Crystal; Functional; Remark; Inverse interface capacitance 1/C_i (ions frozen) [m²/F]; Extra SiO₂-equivalent thickness with electronic screening only [Å]
Rh (111) [Fm-3m] with an Y2SiO5 (11-1) [C2/c] overlayer; r2SCAN+rVV10; "an idealized interface; this method failed its lab check"; 0.7; 0.2